Simulation summary

According to r²SCAN, Tb2Mo2Fe15 (space group R-3m) has a rigidity modulus of 72 GPa and an elastic modulus (E) of 184 GPa. According to r²SCAN, Ag2CuPS4 (space group I-4) has a rigidity modulus of 14 GPa and an elastic modulus (E) of 38 GPa. At the r²SCAN level, Ta2Ru3 (space group C2/m) shows a rigidity modulus of 122 GPa and an elastic modulus (E) of 319 GPa. At the r²SCAN+rVV10 level, MgTeO3 (space group Pbca) shows a rigidity modulus of 32 GPa and an elastic modulus (E) of 82 GPa.